First-principles data

* H2O adsorbed on chlorinated monoclinic HfO2(-111), with 2.3 terminal Cl and 6.9 bridging Cl per nm², coverage 0.76 per nm², intact: r2SCAN+rVV10 shortest bond from adsorbate O to surface Hf 2.54 Å, shortest hydrogen bond (O-H···Cl, from the adsorbate's H to the acceptor) 2.23 Å, largest change in O-H bond length on adsorption 0.021 Å
* melt-quenched amorphous InGaZnO4 (quench rate 3 K/ps), O atom (bonded to 1 In, 1 Ga and 1 Zn; 2.85 Å from the defect) at an O vacancy holding one H (charge +1; as H on metal; the missing O was bonded to 1 In, 1 Ga and 1 Zn; nearest metals In at 1.7 Å, Ga at 2.1 Å, Zn at 2.2 Å, Zn at 2.8 Å and Ga at 3.0 Å): DFT-r2SCAN (remark: not checked against measurements; a learned potential made the glass; without the cell's charged background, about 0.2 eV higher per unit of positive charge; with the core hole its sign may differ) initial-state O 1s binding-energy shift (relative to its element's mean in the defect-free film) 0.02 eV, initial-state O 1s binding-energy shift (relative to the same atom without the defect) -0.02 eV
* beta-silicon nitride, C_Si-C_Si pair, q = +1, point group Cs: PBEsol at r2SCAN's lattice mean distance from C to 3 N neighbours (for the defect's C with the shorter distance to its nearest N) 1.393 Å, bond length C-N (the 4th shortest at the defect) 1.447 Å
* an isolated pair of neutral Cs and Bi atoms, lowest electronic state found, relative to the separate atoms: scalar-relativistic Hartree-Fock (remark: not checked against measurements; lacks spin-orbit coupling, which matters here) interaction energy (1.2 Å apart) 185.9 eV, interaction energy (1.3 Å apart) 129.0 eV, interaction energy (1.4 Å apart) 91.07 eV, interaction energy (1.5 Å apart) 65.09 eV, interaction energy (1.6 Å apart) 46.86 eV, interaction energy (1.8 Å apart) 24.63 eV
* dissociation of adsorbed SiI2 into adsorbed SiI and an adsorbed I atom on Si-terminated IrSi(011) (axes b < a < c): r2SCAN+rVV10//rev-vdW-DF2 (remark: not checked against measurements; an adsorbate has partly split) reaction energy (each species adsorbed separately) 0.06 eV
* (110)-oriented bcc W/Os2Al3-type Ru2Al3 heterojunction, stacking from bottom to top, 13:3 coincidence cell, strain ≤ 2%, close-packed rows rotated by 1° from one crystal to the next: PBEsol + Landauer transport (remark: the same calculation in r2SCAN missed its lab check on sharp joins of pure metals; an idealized interface) specific resistance 2.71 fΩ m², mean electron reflection probability (incident from the lower W) 73.7 %, mean electron reflection probability (incident from the upper Ru2Al3) 54.5 %, Landauer conductance per area 0.2365 ×10¹⁵ S/m²
* bare TiN(100) surface, surface Ti atom (bonded to 5 N, and to N of the adsorbate; 0.1 Å below the adsorbate-free surface's top heavy atom) beside reacted N2O (split into N2 (on Ti) and O (on Ti)), θ = 0.86 nm⁻²: r2SCAN ΔSCF on r2SCAN+rVV10 geometries (remark: its lab check passed, but had no case like this; its calibration, in a metal, may not carry over; other products may be lower) core-level Ti 2p3/2 binding energy (from the Fermi level, calibrated to one measured line) 454.73 eV
* 3R-MoS2 in R3m, Ru on Mo's site: DD-RSH-CAM (remark: a lower state may be missing) zero phonon line (hole capture at charge -1) 1.04 eV, relaxation energy (hole capture at charge -1) 0.12 eV, mean phonon energy (hole capture at charge -1) 29 meV, lower bound on the Huang Rhys factor (hole capture at charge -1) 4.3, classical barrier to nonradiative capture (hole capture at charge -1) 1.67 eV, emission peak if radiative (hole capture at charge -1) 0.91 eV
* non-crystalline Al2SiO5, reaction Si-O + HF → Si-F + H-O of one molecule with one Si-O bond, single typical site, bond length 1.63 Å, target Si coordination: 4 O, leaving O coordination: 2 Si, bond angle at O: 170°, molecule alongside but not yet reacted: r2SCAN+rVV10 (remark: a learned potential made the glass; other bonds change too) Bader charge of the attacked Si 3.25 e, Bader charge of the leaving O -1.61 e, Bader charge of the molecule's F -0.83 e, Bader charge of the transferred H 0.73 e
* antipolar Hf0.5Zr0.5O2 (orthorhombic, Pbca, No. 61) with cation-site occupancies of 3.12% Al and 3.12% Ga and a compensating O-site vacancy fraction of 1.56%, fully relaxed, single Hf15Zr15AlGaO63 SQS: DFT-r2SCAN (remark: not checked against measurements) energy relative to the polar Pca21 phase 0.1 meV per formula unit
* isolated neutral Be–Ta atom pair, interaction energy as a fraction of the bare internuclear repulsion, lowest state identified: scalar-relativistic r2SCAN (remark: not checked against measurements; lacks spin-orbit coupling, which matters here) screening function (1.3 Å apart) 0.00296, screening function (1.4 Å apart) 0.00212, screening function (1.5 Å apart) 0.00147, screening function (1.6 Å apart) 0.000988, screening function (1.8 Å apart) 0.000213, screening function (2 Å apart) -0.000441
* Σ9(11 11 -1)/(-1-11)[1-10] asymmetric tilt grain boundary of fcc rhodium: RPBE (remark: the same calculation in r2SCAN missed its lab check) grain boundary energy 1.180 J/m²
* intermediate minimum on the potential energy surface for the gas-phase ligand exchange ZnCl2 + Al(C2H5)3 → Zn(C2H5)Cl + Al(C2H5)2Cl, 2S+1 = 1, both reactant-side and product-side bonds present: ωB97M-V//ωB97X-D3(BJ) (remark: not checked against measurements) enthalpy at 298 K relative to the separated reactants -105.1 kJ/mol
* transition state of the gas-phase protolysis Pt(MeCp)(CH3)3 + HCOOH → Pt(HCOO)(MeCp)(CH3)2 + CH4, spin multiplicity 1, reaction step 1/2: ωB97X-D3(BJ) H-C distance (bond that the reaction forms) 1.26 Å, H-C Mayer bond order (bond that the reaction forms) 0.57
* ScRu6P4 in P-6m2, cell and coordinates from the r²SCAN meta-GGA: HSE06 + Boltzmann transport with a constant mean free path (remark: the same calculation in r2SCAN missed its lab check; a component's sign depends on the scattering that is assumed; so anisotropic that a polycrystal's value can lie far from the mean) ordinary weak-field Hall coefficient at 295 K (negative if electron-like) (field along a) -1.22 ×10⁻¹⁰ m³/C, ordinary weak-field Hall coefficient at 295 K (negative if electron-like) (field along c) 3.98 ×10⁻¹⁰ m³/C, ordinary weak-field Hall coefficient at 295 K (negative if electron-like) (averaged over directions) 0.516 ×10⁻¹⁰ m³/C
* SiHF3 adsorbed on Mo(110): rev-vdW-DF2 (remark: this method missed its lab check; some starts fell apart, so it may be short-lived) adsorption energy (negative if bound) -0.22 eV, formation energy (against HF(g), SiH4(g) and H2(g)) -4.13 eV